Calculated properties

The (110) surface of TiNb [P4/mmm] (9.7 Å film) was studied in DFT (r2SCAN), where its γ_surf equals 2.15 J/m².